First-principles data

- Ba<sub>2</sub>HoInSe<sub>5</sub> (Cmc2<sub>1</sub>, orthorhombic): r²SCAN+rVV10 DOS effective mass m<sub>d</sub>* of the conduction band 0.28 m0, N<sub>c</sub> at 300 K 3.7e+18 cm^-3, energy separation to the next conduction band 0.50 eV, effective hole mass 1.0 m0, hole DOS effective mass 1.3 m0, effective valence band density of states (300 K) 3.6e+19 cm^-3
- Ba<sub>6</sub>N<sub>3</sub>Br<sub>2</sub>Cl (C2/m, monoclinic): r²SCAN+rVV10 shifted to the HSE06 gap static refractive index n(0) 2.19, high-frequency relative permittivity 4.81, n at 589 nm 2.37, double refraction at long wavelengths 0.015, refractive-index anisotropy at 589 nm 0.004, direct-transition absorption onset at α = 1 × 10⁴ cm⁻¹ 2.38 eV